Hf₂Zr₂NbN₅ (space group #8) by GGA-PBEsol => formation energy -1.84 eV per atom
RbKCd₂F₆ (space group #225) by SevenNet-l3i5 (machine-learned potential) => shear modulus (Hill average) 23.10 GPa, Young's modulus (Hill average) 60.91 GPa, elastic constant C11 106.2 GPa, elastic constant C12 30.80 GPa, elastic constant C44 16.45 GPa, Poisson's ratio (Hill average) 0.319
alpha-RbAlF₄ (space group #127) by PBE0 => theoretical smallest direct gap 10.01 eV
ordered Ga₀.₅Al₀.₅P (space group #156), ε = -3% along [112̄0], all other strain components zero by r²SCAN (remark: without LO-TO splitting) => highest zone-center phonon 459 cm⁻¹
SnGe2SiO8 (space group Cmm2), -2% biaxial strain in the (001) plane by GGA-PBE => hole mass (harmonic mean over directions) 1.371 m_e, energy relative to the unstrained cell 9.522 meV/atom, mean in-plane stress, positive in tension -7.501 GPa
MnRu2Al (space group I4/mmm) by GGA-PBEsol => theoretical band gap 0.00 eV
Mo₂SSe₂Te (space group #8), +2.4% uniaxial strain parallel to [001] by PBE+D3(BJ) => volume 20.4 Å³ per atom
ordered Si₀.₅Ge₀.₅ (space group #166), (0001) biaxial strain, ε∥ = +1.5%, ε⊥ = 0 by GGA-PBEsol => energy relative to the unstrained cell 6.043 meV/atom, mean in-plane stress, positive in tension 2.921 GPa
Ba₂TiSnO₆ (space group #123), (001) in-plane biaxial strain of +2% by AM05 => energy relative to the unstrained cell 9.342 meV/atom, mean in-plane stress, positive in tension 5.752 GPa
Ta2WVP4 (space group P3m1) by GGA-PBEsol => density of states within about 0.2 eV of the Fermi level 0.319 states/eV per atom
InAl3N4 (space group P3m1) by r²SCAN (remark: doubtful: it includes the strain energy of another functional's geometry) => formation energy -1.13 eV per atom
NbSSe (space group #160), lattice fixed to that of MoSSe by PBE+D3(BJ) => density of states at the Fermi level 0.916 states/eV per atom, mean Fermi velocity 2.494 10⁵ m/s
CrI2 (space group P21), -3% uniaxial strain along [100], other dimensions held by SevenNet-l3i5+D3(BJ) (machine-learned potential) => energy relative to the unstrained cell 5.632 meV/atom, uniaxial stress, positive in tension -2.034 GPa
ordered Hf₀.₅Ti₀.₅N (space group #59), (001) in-plane biaxial strain of +3% by PET-OMat-S (machine-learned potential) => volume 11.2 Å³ per atom
BaCa₂PbSe (space group #123) by GGA-PBE => lowest optical phonon at the zone centre (negative if imaginary) -68.91 cm⁻¹
ZrV₃Si₄ (space group #25) by PET-OMat-S (machine-learned potential) (remark: doubtful: it relaxed to a cell whose proportions differ from the given one's by over 8%) => formation energy -0.32 eV per atom
Hf₃NbC₄ (space group #221) by PET-OMat-S (machine-learned potential) (remark: without LO-TO splitting) => highest zone-center phonon 583 cm⁻¹
sphalerite (ZnS), -2.4% uniaxial strain parallel to [110] by RPBE => theoretical smallest direct gap 2.108 eV; vs measured: unstrained ZnS (zincblende, F-43m): band gap = 3.68 eV (300 K)
HgGa2S4 (space group Ama2) by SevenNet-l3i5 (machine-learned potential) => shear modulus (Hill average) 16.86 GPa, Young's modulus (Hill average) 43.78 GPa, highest zone-centre vibration of the computed cell 364.7 cm⁻¹, energy relative to the I-4 order 45.14 meV/atom
CuZn₃Sn₂ (space group #25), (100) in-plane biaxial strain of +1% by GGA-PBEsol => longest distance from Cu to its first shell of neighbours 2.886 Å, strain normal to the (100) plane -0.568 %
Cu3Au-type Pt₃Mn by r²SCAN => magnetic moment 1.16 μB per atom; vs measured: saturation moment per atom = 1.03 μB (Cu3Au type, 77 K)
ordered Hf₀.₅Zr₀.₅O₂ (space group #14) by GGA-PBEsol => energy relative to the I41/a structure 29.68 meV/atom
Ge₄Si₃ (space group #160), (0001) in-plane biaxial strain of -1.2% by GGA-PBEsol => volume 21.1 Å³ per atom
AgNi2Al (space group F-43m), at 12 GPa by optB88-vdW => density of states within about 0.2 eV of the Fermi level 0.528 states/eV per atom, mean Fermi velocity 6.070 10⁵ m/s